First-principles data

| formula | symmetry | method | remark | result |
|---|---|---|---|---|
| IrRbAgKH6 | F-43m | hybrid DFT (HSE06) | - | calculated band gap E_g 3.8 eV |
| NaRbO | F-43m | DFT (LDA) | doubtful | hole effective mass (harmonic mean over directions) 3.047 m_e |